Calculated properties

| formula | space group | theory | result |
|---|---|---|---|
| MnZnSe2 | P-6m2 | DFT (LDA) | mean Fermi velocity 2.448 10⁵ m/s; largest spin moment on one atom 4.054 μB |
| tetragonal ZrTiN$_{2}$ | P4/mmm | DFT-PBE | volume 11.0 Å³/atom |